Calculated properties

compound  space group  case  functional  remark  result
the sublimation Cu2(C10H22N3)2(s) → Cu2(C10H22N3)2(g) (C10H22N3 has SMILES CC(C)N=C([N-]C(C)C)NC(C)C)  -  molecular crystal, space group C2/c, 2 formula units per primitive cell  PBE0-D4//rev-vdW-DF2  the same calculation in rev-vdW-DF2 missed its lab check on differences between like compounds  static energy of sublimation ΔE_sub, phonons and molecular vibrations excluded 123.7 kJ mol⁻¹; approximate solid-to-gas enthalpy change at 298 K (static energy change − 2RT) 118.7 kJ mol⁻¹; ΔE_disp (D4 part of the static sublimation energy) 152.9 kJ mol⁻¹
amorphous InGaZnO_x (In/Ga/Zn molar ratio 4/1/1)  -  O atom (neighbours In at 2.12 Å (which has 5 O), In at 2.17 Å (6 O), In at 2.23 Å (5 O), In at 2.24 Å (6 O); 2.74 Å from the defect) at an O vacancy (charge +1; the missing O was bonded to 4 In; nearest metals In at 2.2 Å, In at 2.2 Å, In at 2.3 Å, In at 2.7 Å and In at 3.8 Å)  LAK on r2SCAN geometries  not checked against measurements; a learned potential made the glass; it may ionize in a larger cell; this form is never the stable one in HSE06  isotropic component of the ¹⁷O hyperfine tensor -87.0 MHz; ¹⁷O hyperfine coupling Axx (smallest-magnitude principal value) -77.0 MHz; ¹⁷O hyperfine principal value (intermediate in magnitude) -78.0 MHz; largest-magnitude ¹⁷O A-tensor principal component -107 MHz
Ti  P6₃/mmc, No. 194  N at a vacancy trap site, N next to 6 Ti, including the vacancy's formation, N taken from N2 gas  RPBE on rescaled r2SCAN geometries  not checked against measurements; a site further from the vacancy may bind it more  heat of solution without zero-point correction -1.22 eV; ΔE_sol (with r2SCAN ZPE correction) -1.19 eV
Ir adatom on Ir(110)  -  -  r2SCAN+rVV10  this method missed its lab check on metal adatoms; the program warned about an electronic state; the slab's magnetism may be an artefact  adsorption energy relative to the free atom (negative = bound) -6.842 eV
monoclinic (P21/c) Hf0.5Zr0.5O2 with Al on 12.5% of the cation sites, Si on 6.25% of the cation sites and compensating vacancies on 3.12% of the O sites  -  stress-free, one quasi-random Hf13Zr13Al4Si2O62 cell  r2SCAN+rVV10  not checked against measurements  polycrystalline bulk modulus in the Hill approximation 178 GPa; Hill average of the shear modulus, μH 78 GPa
Sc at the Σ3 (111)[11̄0] STGB of Mo (bcc)  -  substituting for Mo, 5.82 solute atoms per nm²  r²SCAN  -  shortest Sc–Mo interatomic distance 2.87 Å; net atomic charge of the Sc solute from Bader analysis 1.46 e; expansion normal to the boundary relative to the clean boundary 0.24 Å
HfF₄(100) carrying one additional HfF₄ formula unit  -  reaction Hf* + 4 F* + 2 HBr(g) → HfF2Br2(g) + 2 HF(g) at the added Hf atom (originally bonded to 6 F), 1.52 nm² cell  RPBE//r2SCAN+rVV10  r2SCAN+rVV10 missed its lab check on which materials etch  ΔE_overall per atom removed 0.32 eV
bare, unpassivated (110) RuAl  -  surface Al atom (bonded to 6 Ru and 3 Al, and to Ti of the adsorbate; 0.2 Å below the adsorbate-free surface's top heavy atom; one of 2 alike) beside intact adsorbed TiI4, coverage 1.00 per nm²  r2SCAN on r2SCAN+rVV10 geometries  partly dissociated, with a bond stretched by over 18%; at best metastable, as a reacted form is lower  Bader charge on Al in the ground state 1.82 e; Bader charge on Al in the core-hole state, including the charge of the hole 0.31 e; spread of the Al 2p3/2 initial-state shifts across like atoms (highest minus lowest) 0.30 eV